Simulation summary

At the OFR2 level, hexagonal TiPdS₂ (P6̄m2) shows a cell volume per atom of 18 Å3/atom.